PBEsol predicts that MgFeCo3O8 in R-3m has a density of states within about 0.4 eV of the Fermi energy of 0.660 states/eV per atom, a near-EF spin polarization of -60.15 % and a highest spin magnetic moment among all atomic sites of 1.528 Bohr magnetons.